Computed values

When Al9Fe3Ca [R32, No. 155] is calculated with GGA-PBE, the net magnetic moment μ is 0.00 μ_B/atom.

We ran GGA-PBEsol on a two-dimensional crystal of TaZrMoS6 (same cell size and shape as MoZrTaSe6) (remark: doubtful) and found that its spin polarisation in the vicinity of the Fermi level is 8.77 %.

When Pb2ZrTiO6 [Pmm2] is calculated with GGA-PBEsol, the maximum first-shell bond length around lead is 2.903 angstrom.

We ran r²SCAN on a two-dimensional crystal of SnZrSe2Te2 and found that its workfunction is 5.57 eV.

When In4Ag3Au [P3m1, No. 156] is calculated with PET-OMat-S (machine-learned potential) (remark: without LO-TO splitting), the maximum zone-center phonon frequency (no LO-TO splitting) is 148 cm^-1.

When ordered Ge0.5Sn2.5N4 [Pm, No. 6] is calculated with GGA-PBE, the E_f is 0.30 eV atom⁻¹.

When NbWMo2 [P2/m] is calculated with PET-OMat-S (machine-learned potential), the volume per atom is 16.4 Å3/atom.

We ran PBE+D3(BJ) on Hf3S2Se3Te [P3m1, No. 156] (remark: doubtful) and found that its density of states within about 0.2 eV of the Fermi energy is 0.159 states/eV per atom.